| Formula | System | Method | Remark | Result |
|---|---|---|---|---|
| amorphous InGaZnO4 (a-InGaZnO4) | Ga atom (neighbours O at 1.86, 1.87, 1.89, 1.92 and 2.13 Å; nearest metal Ga at 2.88 Å; 2.5 Å from the defect) at interstitial H (charge +1; as a hydroxyl; nearest metals Ga at 2.5 Å, In at 2.6 Å, In at 2.7 Å, In at 2.9 Å and Ga at 2.9 Å) | LAK on r²SCAN geometries | such values missed their lab check; a learned potential made the glass; includes a lasting rearrangement of the glass | ⁷¹Ga NMR quadrupolar coupling parameter C_Q 9.2 MHz; asymmetry parameter η of the electric field gradient tensor 0.30 |
| a-InGaZnO (In:Ga:Zn = 1:1:4) | Ga atom (bonded to 4 O; to 5 O without the defect; 1.98 Å from the defect) at an O vacancy (charge +2; the missing O was bonded to 1 In, 1 Ga and 2 Zn; nearest metals Ga at 2.0 Å, Zn at 2.1 Å, Zn at 2.6 Å, In at 2.7 Å and Zn at 3.2 Å) | HSE06 on r²SCAN geometries | such values missed their lab check; a learned potential made the glass; includes a lasting rearrangement of the glass | ⁷¹Ga NMR quadrupolar coupling parameter C_Q 19.5 MHz |
| amorphous Ga2O3 (a-Ga2O3) | Ga atom (bonded to 6 O at 1.90 to 2.20 Å), quenched structure 4, no defects | r²SCAN with semicore states | such values missed their lab check; a learned potential made the glass | ⁷¹Ga NMR quadrupolar coupling parameter C_Q -19.1 MHz |
| a-InGaZnO (In:Ga:Zn = 2:1:1) | Ga atom (bonded to 4 O; 3.29 Å from the defect) at an O vacancy (charge +2; the missing O was bonded to 2 In and 2 Zn; nearest metals Zn at 1.8 Å, Zn at 2.1 Å, In at 2.3 Å, In at 2.7 Å and Ga at 3.3 Å) | HSE06 on r²SCAN geometries | such values missed their lab check; a learned potential made the glass; includes a lasting rearrangement of the glass | ⁷¹Ga NMR quadrupolar coupling parameter C_Q -15.4 MHz |
| amorphous In-Ga-Zn oxide (In:Ga:Zn = 3:2:1) | Ga atom (bonded to 4 O; 3.86 Å from the defect) at interstitial H (charge -1; as a hydroxyl; nearest metals Zn at 2.6 Å, Ga at 2.6 Å, In at 2.8 Å, Ga at 2.9 Å and Zn at 3.3 Å) | DFT (r2SCAN) | such values missed their lab check; a learned potential made the glass; metals trap two of the electrons, and in HSE06 such forms are almost never as stable as charge +1; includes a lasting rearrangement of the glass | ⁷¹Ga NMR quadrupolar coupling parameter C_Q 14.1 MHz; asymmetry parameter η of the electric field gradient tensor 0.62 |
| amorphous ternary oxide containing gallium and zinc in a mole ratio of 1 to 5 | Ga atom (bonded to 4 O; 3.47 Å from the defect) at interstitial H (charge -1; as H on metal; nearest metals Zn at 1.6 Å, Zn at 1.7 Å, Zn at 3.2 Å, Zn at 3.2 Å and Zn at 3.2 Å) | DFT (r2SCAN) | such values missed their lab check; a learned potential made the glass; usually not the lowest form at this charge | ⁷¹Ga NMR quadrupolar coupling parameter C_Q 26.2 MHz; asymmetry parameter η of the electric field gradient tensor 0.39 |
| a-InGaZnO (In:Ga:Zn = 1:3:2) | Ga atom (bonded to 4 O; 3.71 Å from the defect) at an O vacancy holding two H (charge +2; as one H on metal and a hydroxyl; the missing O was bonded to 1 Ga and 3 Zn; nearest metals Ga at 1.7 Å, Zn at 2.1 Å, Zn at 2.2 Å, Zn at 2.7 Å and Ga at 3.0 Å) | DFT (r2SCAN) | such values missed their lab check; a learned potential made the glass; includes a lasting rearrangement of the glass | ⁷¹Ga NMR quadrupolar coupling parameter C_Q 20.2 MHz; asymmetry parameter η of the electric field gradient tensor 0.03 |
| amorphous ternary oxide containing indium and gallium in a mole ratio of 1 to 1 | Ga atom (bonded to 4 O; 3.34 Å from the defect) at an O vacancy (charge +2; the missing O was bonded to 2 In and 1 Ga; nearest metals In at 2.1 Å, Ga at 2.5 Å, In at 2.6 Å, In at 3.2 Å and In at 3.3 Å) | DFT (r2SCAN) | such values missed their lab check; a learned potential made the glass; includes a lasting rearrangement of the glass | ⁷¹Ga NMR quadrupolar coupling parameter C_Q 10.3 MHz; asymmetry parameter η of the electric field gradient tensor 0.72 |
| amorphous In-Ga-Zn oxide (In:Ga:Zn = 2:2:1) | Ga atom (bonded to 4 O; to 5 O without the defect; 3.73 Å from the defect) at interstitial H (charge -1; as H on metal; nearest metals Ga at 1.6 Å, Ga at 2.4 Å, Zn at 2.5 Å, Zn at 3.0 Å and In at 3.5 Å) | HSE06 on r²SCAN geometries | such values missed their lab check; a learned potential made the glass; usually not the lowest form at this charge; includes a lasting rearrangement of the glass; the sign means little, as η is near 1 | ⁷¹Ga NMR quadrupolar coupling parameter C_Q -14.8 MHz |
| amorphous ternary oxide containing indium and gallium in a mole ratio of 1 to 2 | Ga atom (bonded to 4 O; 3.31 Å from the defect) at an O vacancy holding two H (charge +2; as one H on metal and a hydroxyl; the missing O was bonded to 4 Ga; nearest metals Ga at 1.8 Å, Ga at 2.0 Å, Ga at 2.2 Å, Ga at 2.2 Å and Ga at 3.3 Å) | HSE06 on r²SCAN geometries | such values missed their lab check; a learned potential made the glass | ⁷¹Ga NMR quadrupolar coupling parameter C_Q -21.5 MHz |
| amorphous In-Ga-Zn oxide (In:Ga:Zn = 5:1:6) | Ga atom (bonded to 4 O; 3.79 Å from the defect) at interstitial H (charge +1; as a hydroxyl; nearest metals In at 2.6 Å, In at 2.6 Å, In at 2.7 Å, In at 2.8 Å and Zn at 3.5 Å) | HSE06 on r²SCAN geometries | such values missed their lab check; a learned potential made the glass; includes a lasting rearrangement of the glass | ⁷¹Ga NMR quadrupolar coupling parameter C_Q 12.9 MHz |
| amorphous ternary oxide containing indium and gallium in a mole ratio of 1 to 5 | Ga atom (with a share of the trapped electrons; neighbours O at 1.91, 1.94, 2.05 and 2.14 Å; nearest metal In at 2.64 Å; 1.76 Å from the defect) at an O vacancy (charge 0; the missing O was bonded to 1 In and 2 Ga; nearest metals In at 1.5 Å, Ga at 1.8 Å, Ga at 2.5 Å, Ga at 3.4 Å and Ga at 3.7 Å) | DFT (r2SCAN) | such values missed their lab check; a learned potential made the glass | ⁷¹Ga NMR quadrupolar coupling parameter C_Q 23.2 MHz; asymmetry parameter η of the electric field gradient tensor 0.43 |